Simulation summary

Sr-Ca-Au compound SrCa₂Au (space group No. 62) by r2SCAN meta-GGA -> magnetic polarization J 0.028 T, spin polarization at the Fermi level 18 %
CuZn₄(TeO₃)₄Cl₂ (space group No. 2) by r2SCAN+U -> magnetic polarization J 0.031 T
PdRhGeO₆ (space group No. 102) by r2SCAN meta-GGA -> magnetic polarization J 0.13 T
CuPtO₄ (copper platinum oxide) (space group No. 14) by r2SCAN meta-GGA -> magnetic polarization J 0.19 T, spin polarization at the Fermi level -93 %
La-Sc-Sn compound LaScSn (space group No. 139) by r2SCAN meta-GGA -> magnetic polarization J 0.13 T, spin polarization at the Fermi level 68 %
Mn₂Si (manganese silicide) (space group No. 189) by r2SCAN meta-GGA -> magnetic polarization J 1.79 T, spin polarization at the Fermi level -35 %
Y₈C₄Bi (space group No. 12) by r2SCAN meta-GGA -> magnetic polarization J 0.14 T, spin polarization at the Fermi level 79 %
Cs₂LiAmCl₆ (cesium lithium americium chloride) (space group No. 225) by r2SCAN+rVV10 -> magnetic polarization J 0.24 T
MnPaNpO₆ (manganese protactinium neptunium oxide) (space group No. 15) by r2SCAN+U -> magnetic polarization J 0.62 T
Cu₃Co₄O₁₂ (copper cobalt oxide) (space group No. 204) by r2SCAN+U -> magnetic polarization J 0.20 T, spin polarization at the Fermi level -100 %
Ni-Pt-Al compound NiPt₆Al (space group No. 69) by r2SCAN meta-GGA -> magnetic polarization J 0.20 T, spin polarization at the Fermi level -23 %
Sr3BiO6 (space group P21/c) by r2SCAN meta-GGA -> magnetic polarization J 0.072 T, spin polarization at the Fermi level -98 %
V-Fe-Pt compound VFe₄Pt (space group No. 216) by r2SCAN meta-GGA -> magnetic polarization J 1.24 T, spin polarization at the Fermi level -52 %
CsPuSnCl₆ (cesium plutonium tin chloride) (space group No. 5) by r2SCAN+rVV10 -> magnetic polarization J 0.18 T
LaNpF₆ (lanthanum neptunium fluoride) (space group No. 44) by r2SCAN meta-GGA -> magnetic polarization J 0.43 T
Tl₃U₂VSe₆ (thallium uranium vanadium selenide) (space group No. 12) by r2SCAN+rVV10 -> magnetic polarization J 0.28 T
Sr-Pb compound Sr₅Pb₄ (space group No. 62) by r2SCAN meta-GGA -> magnetic polarization J 0.030 T, spin polarization at the Fermi level -13 %
V-Cr-Ru compound V₂CrRu (space group No. 225) by r2SCAN meta-GGA -> magnetic polarization J 0.002 T, spin polarization at the Fermi level 63 %
La₂Fe₁₄B (lanthanum iron boride) (space group No. 136) by r2SCAN meta-GGA -> magnetic polarization J 1.65 T, spin polarization at the Fermi level -26 % [expt.: saturation magnetisation = 1.39 T (298 K)]
TiV5W2 (space group I4/mmm) by r2SCAN meta-GGA -> magnetic polarization J 0.25 T, spin polarization at the Fermi level 3 %
Li₃Fe₃O₈ (lithium iron oxide) (space group No. 12) by r2SCAN+U -> magnetic polarization J 0.94 T
NiPd₄Se₈ (nickel palladium selenide) (space group No. 166) by r2SCAN meta-GGA -> magnetic polarization J 0.016 T, spin polarization at the Fermi level -45 %
V₃W(PO₄)₆ (space group No. 1) by r2SCAN+U -> magnetic polarization J 0.079 T
Ta-Ni compound TaNi₄ (space group No. 87) by r2SCAN meta-GGA -> magnetic polarization J 0.067 T, spin polarization at the Fermi level -23 %
Mn-Fe-Ni compound Mn₂FeNi₉ (space group No. 123) by r2SCAN meta-GGA -> magnetic polarization J 1.44 T, spin polarization at the Fermi level -26 %
Sr-Ca-Ni compound SrCa₃Ni₈ (space group No. 160) by r2SCAN meta-GGA -> magnetic polarization J 0.091 T, spin polarization at the Fermi level -17 %
RbNpO₃ (rubidium neptunium oxide) (space group No. 221) by r2SCAN meta-GGA -> magnetic polarization J 0.29 T, spin polarization at the Fermi level 100 %
Nb5Te8 (space group P312) by r2SCAN+rVV10 -> magnetic polarization J 0.015 T, spin polarization at the Fermi level 15 %
Ca2VO4 (space group Pbam) by r2SCAN+U -> magnetic polarization J 0.14 T
Fr₂PuO₂Br₄ (space group No. 14) by r2SCAN+U -> magnetic polarization J 0.072 T
Cs₂NpBr₄F₂ (space group No. 12) by r2SCAN+U -> magnetic polarization J 0.11 T
Sc2Co (space group I4/mmm) by r2SCAN meta-GGA -> magnetic polarization J 0.20 T, spin polarization at the Fermi level 98 %